Calculated properties

When AgPtAuO2 (space group P2/m) is calculated with r2SCAN (remark: the magnetic order is undecided), the magnetic moment per atom is 0.0 μB/atom.

We ran r2SCAN on chalcopyrite BeSiAs2(100) (space group I-42d) and found that its γ_surf is 1.1 J m-2.